DFT results

* amorphous InGaZnO4, Ga atom (bonded to 5 O; 3.94 Å from the defect) at an O vacancy holding one H (charge +1; as H on metal; the missing O was bonded to 1 Ga and 2 Zn; nearest metals Ga at 1.7 Å, Zn at 2.2 Å, Zn at 2.3 Å, Ga at 3.2 Å and Ga at 3.4 Å): DFT (r2SCAN) (remark: not checked against measurements; a learned potential made the glass; without the cell's charged background, about 0.2 eV higher per unit of positive charge; with the core hole its sign may differ) initial-state chemical shift of the Ga 1s binding energy from its mean in the defect-free film 0.17 eV, initial-state contribution to the Ga 1s binding energy shift, referenced to the same atom with no defect present -0.02 eV